Simulation summary

2H-aluminum nitride, Na substitutional on Al (Na_Al), spin state with total moment 1 μB for defect charge -1 and 0 μB for defect charge -2 by DFT (r2SCAN) (remark: such values missed their lab check) => photoluminescence linewidth at 0 K for recombination of a conduction-band electron with the defect in charge state -1 0.55 eV, 0 K emission peak width (FWHM) for capture of a VBM hole by the -2 charge state 0.39 eV
4H-silicon carbide, Cl substitutional on C neighboring a vacant Si site (Cl_C–Va_Si), at the h site of C and the k site of Si, spin moment 1 μB in charge state 0 and 0 μB in charge state -1 by hybrid DFT (HSE06) (remark: such values missed their lab check) => photoluminescence linewidth at 0 K for recombination of a conduction-band electron with the defect in charge state 0 0.41 eV
baddeleyite-type hafnium oxide, W substitutional on Hf neighboring a vacant O site (W_Hf–Va_O), on the 3-fold Hf-coordinated O site (mean O–Hf 2.08 Å), magnetic moment 2 μB in the +2 charge state and 1 μB in the +1 state, metastable configuration for charges +2 and +1 by DFT (r2SCAN) (remark: such values missed their lab check) => photoluminescence linewidth at 0 K for recombination of a conduction-band electron with the defect in charge state +2 0.44 eV
IGZO in No. 10, N substitutional on O neighboring a Sn substitutional on Ga (N_O–Sn_Ga), ordered cation arrangement, at the O site with 2 Ga and 2 Zn nearest neighbours, mean distance 2.03 Å, net magnetization 1 μB in charge state +1 and 0 μB in charge state 0, metastable structure in charge state 0 by HISS (remark: such values missed their lab check) => photoluminescence linewidth at 0 K for recombination of a conduction-band electron with the defect in charge state +1 0.48 eV, 0 K emission peak width (FWHM) for capture of a VBM hole by the 0 charge state 0.45 eV